formula	space group	functional	remark	electron effective mass [m_0]
ordered ZnZr0.5Ti1.5O5	No. 8	r2SCAN meta-GGA	doubtful	2.80